{"formula": "NH2/NH-terminated amorphous Si3N4 (4.3 NH2/nm², 4.3 NH/nm²)", "case": "Mo(CO)6 adsorbed on a full inhibitor layer of butylamine (bound by BuNH2 → C4H11N*; 1.7 per nm²), less one molecule per cell,, lateral cell area: 1.16 nm²", "xc": "transition-state theory on rev-vdW-DF2//r2SCAN+rVV10", "remark": "not checked against measurements; one patch of a glass that a learned potential made; the slab has a lower form; with estimated vibrations", "Arrhenius activation energy of molecular desorption (250 °C) [eV]": 0.36, "log10 of the rate constant of molecular desorption in s⁻¹ (150 °C)": 12.1, "log10 of the rate constant of molecular desorption in s⁻¹ (250 °C)": 13.0}